First-principles data

Crystal, Space group, Case, Functional, Remark, Result
MoN, Pnma, "Fe migration by the vacancy mechanism, on Mo's site, paired with a vacancy of Mo, axes b < c < a, rich limits set by the pure elements or spontaneous vacancies, ignoring other compounds", RPBE on r²SCAN geometries, "the same calculation in r2SCAN missed its lab check; the perfect host can distort, which makes this less sure; diffusion in real samples may be far faster", activation energy for diffusion including vacancy formation in the molybdenum-rich limit 2.66 eV; activation energy for diffusion including vacancy formation in the nitrogen-rich limit 2.22 eV
tBuOH adsorbed on bare monoclinic ZrO2(-111), -, "coverage 0.75 per nm², reacted: split into C4H9O (on Zr) and H (on O), 1 O-H bond opened", HSE06-D3//r²SCAN+rVV10, other products may be lower, "reaction energy for chemisorption from the gas, with reaction at the surface (negative = exothermic) -1.77 eV"
a-HfO₂ with F coverage of 6.7 nm⁻², -, "surface F atom (bonded to Hf; 1.8 Å below the adsorbate-free surface's top heavy atom) beside intact adsorbed H2S, coverage 0.84 per nm²", HSE06 ΔSCF on r²SCAN+rVV10 geometries, "its lab check passed, but had no case like this; one small patch, and a learned potential made the glass; the surface is metastable, as it has a lower form", "F 1s binding energy (referenced to the vacuum level of the adsorbate-free surface, calibrated to one measured line) 690.35 eV"
H-precovered InN(0001̄), -, "reaction GeH4(g) + H* → GeH3* + H2(g) (exchange with a surface group; the molecule's H atom bonds to the surface group's H atom, and the rest of the molecule stays on the surface) at a surface N atom, H on three top atoms in four, 1.30 nm² cell", RPBE//r²SCAN+rVV10, not checked against measurements, "reactant adsorption energy (negative if bound) 0.10 eV; overall reaction energy, from separated reactants to separated products 0.57 eV; E_rxn with the gaseous product still adsorbed, relative to the separated reactants 0.59 eV; energy required to desorb the gaseous product -0.02 eV"
V_O–2H complex near the interface of a-ZrO₂ on a-Al₂O₃, -, 0.1 Å into the amorphous Al2O3 from interface 1, HISS, one site in one model; a metastable level in HSE06; a nearby site is lower; a lower state of another sort isn't counted; the same calculation in HSE06 missed its lab check, thermodynamic transition level ε(+2/+1) relative to the valence band maximum of amorphous ZrO₂ 5.06 eV
"TiN (100) (bare starting surface, added oxygen coverage 11.2 nm⁻²)", -, "recoil ejection of O from the surface, kick along the outward normal to the O atom, which has 2 O-Ti bonds to the surface and is outermost, 0.71 nm² cell at 0 K", DFT-r2SCAN, -, average O-Ti bond length to the surface before the kick 1.83 Å; net Bader charge of the kicked oxygen atom prior to recoil -1.09 e; average QTAIM charge of the Ti atoms directly bonded to it before the impulse 2.10 e
Si, "Fd3̄m, No. 227", "Ga interstitial at the perfect screw (0°) dislocation, Burgers vector 1/2⟨110⟩, line along ⟨110⟩, core structure: glide set, reconstructed with a double period, one defect per 15.4 Å of line", HSE06 on r²SCAN geometries, not checked against measurements, equilibrium charge state q at the dislocation core for EF = E_VBM + Eg/2 0.00 e; equilibrium charge state q in the bulk for EF = E_VBM + Eg/2 1 e; (+1/0) transition level above the bulk valence band maximum for the defect at the dislocation core 0.48 eV; (0/-1) transition level above the bulk valence band maximum for the defect at the dislocation core 0.66 eV
"near-interfacial V_O defect with one Se atom added, a-Al₂O₃ on a-InGaZnO₄", -, 0.2 Å into the amorphous InGaZnO4 from interface 1, HISS, one site in one model; the passivant doesn't stay bonded at the defect; includes a wider rearrangement of the stack; an unsure charge correction; its depth differs with its charge; the same calculation in HSE06 missed its lab check, thermodynamic transition level ε(+6/+4) relative to the valence band maximum of amorphous InGaZnO₄ 1.47 eV
"bare cubic TaN(100), distorted", -, "reaction MoO2Cl2 → MoO2Cl* + Cl* (dissociative adsorption), 1.54 nm² cell", RPBE//r²SCAN+rVV10, r2SCAN+rVV10 missed its lab check on barriers; its electronic state is in doubt; other bonds change too; the ideal slab's distortion is peculiar to this cell; the saddle may be that of another motion, activation energy from the adsorbed state 1.00 eV; TS energy vs. separated reactants -3.04 eV; reverse barrier 0.02 eV
4H-CSi, "P6₃mc, No. 186", "complex formed by hydrogen in an interstitial position and vanadium substituting for silicon, 4H polytype, charge -2, spin 1, on the quasi-cubic site of Si, about Cs symmetry, nucleus: V with 1 H at 1.70 Å and 4 C at 2.05 to 2.10 Å, part of the defect and with the most spin", PBEsol on HSE06 geometries, not checked against measurements, quadrupole coupling constant e²qQ/h for ⁵¹V 8.12 MHz
quartz (O₂Si), "P3₂21, No. 154", "Ge_Si-C_Si complex, net spin 1 μB at charge +1 and 0 μB at charge 0", DFT-r2SCAN, -, mass-weighted displacement ΔQ between charge states +1 and 0 5.94 amu^½ Å; maximum displacement of any atom between the q = +1 and q = 0 geometries 0.74 Å
"GaN:Ca,Hf (8.33 and 8.33 cat%, respectively), layered hexagonal structure with the layers fixed flat", -, "clamped to the wurtzite phase's (0001) plane at -2% biaxial strain, one quasi-random Ga40Ca4Hf4N48 cell", DFT-r2SCAN, the same calculation in HSE06 missed its lab check, calculated bandgap (counting any defect levels) 1.89 eV
AlRu, "Pm3̄m, No. 221", "Ir_Ru defect, rich limits set by the pure elements or spontaneous vacancies, ignoring other compounds", DFT-r2SCAN, not checked against measurements, "Ir impurity formation energy in the Ru-rich limit, referenced to bulk Ir -0.94 eV; Ir impurity formation energy in the Al-rich limit, referenced to bulk Ir -2.37 eV"
gas-phase ligand exchange between Sc(N(CH₃)₂)3 and Si₂H₆ yielding Sc(N(CH₃)₂)2(SiH₃) and SiH₃N(CH₃)₂, -, -, PW6B95-D3(BJ)//ωB97X-D3(BJ), not checked against measurements, H(TS) − ΣH(isolated starting reactants) at 298 K for step 1 of 2 on the singlet path -31.0 kJ mol⁻¹
elementary step SiH₄* → SiH₃* + H* on N(CH₃)₂-covered Mo(110) with 2.7 preadsorbed N(CH₃)₂ per nm², -, 1.12 nm² cell, rev-vdW-DF2, this method missed its lab check on clean surfaces' barriers, "Ea of the reverse step, with the products adsorbed apart as the reference 0.44 eV; apparent activation energy relative to the gas-phase reactant -2.52 eV"
wurtzite GaN, -, "Re_Ga defect, charge +1, spin 1/2, about Cs symmetry", DFT-HSE06, -, N↑ − N↓ summed over all Ga atoms 0.08 electrons; N↑ − N↓ summed over all N atoms 0.18 electrons; N↑ − N↓ summed over all Re atoms 0.74 electrons